Simulation summary

At the DFT (r2SCAN) level, an O atom (bonded to 1 In, 1 Ga and 1 Zn; to 1 In, 2 Ga and 1 Zn without the defect; 1.81 Å from the defect) at interstitial H (charge +1; as a hydroxyl; nearest metals Zn at 2.2 Å, Zn at 2.4 Å, In at 2.5 Å, Ga at 2.7 Å and Ga at 2.8 Å) in am-InGaZnO$_4$ (remark: such values missed their lab check; a learned potential made the glass) shows a C_Q(¹⁷O) of 4.04 MHz and a quadrupolar asymmetry parameter η$_Q$ of 0.84.